| formula | system | functional | remark | result |
|---|---|---|---|---|
| transfer of a 1,3-cyclohexadiene ligand from adsorbed RuO(chd) to the Ru(0001) surface to leave adsorbed RuO | chd: 1,3-cyclohexadiene | harmonic transition-state theory on RPBE//rev-vdW-DF2 | the barrier may be far too high, as the path may not begin at the reactant's lowest pose; only an estimate, as no saddle converged | log10(k1/s⁻¹), forward step, T = 200 °C -1.9; log10(k1/s⁻¹), forward step, T = 300 °C 0.9; log10(k1/s⁻¹), forward step, T = 400 °C 2.9; 300 °C reverse rate constant per site at unit coverages, log10(k/s⁻¹) 0.3 |
| SiBr* + H* -> HBr* + Si* step on the Mo(321) slab | - | harmonic transition-state theory on r2SCAN+rVV10//rev-vdW-DF2 | the same calculation in rev-vdW-DF2 missed its lab check on barriers; probably too high; only an estimate, as no saddle converged | log10 of the site-normalized forward rate constant in s⁻¹ at unit coverages, 200 °C -9.4; log10 of the site-normalized forward rate constant in s⁻¹ at unit coverages, 300 °C -5.2; log10 of the site-normalized forward rate constant in s⁻¹ at unit coverages, 400 °C -2.3; 300 °C reverse rate constant per site at unit coverages, log10(k/s⁻¹) -0.1 |
| H-transfer step from adsorbed CH2 to the Rh(111) surface, CH2* → CH* + H* | - | harmonic transition-state theory on r2SCAN+rVV10//rev-vdW-DF2 | the same calculation in rev-vdW-DF2 missed its lab check on barriers; the slab's lower magnetic state isn't used | log10(k1/s⁻¹), forward step, T = 200 °C 13.0; log10(k1/s⁻¹), forward step, T = 300 °C 13.1; log10(k1/s⁻¹), forward step, T = 400 °C 13.1; 300 °C reverse rate constant per site at unit coverages, log10(k/s⁻¹) 7.1 |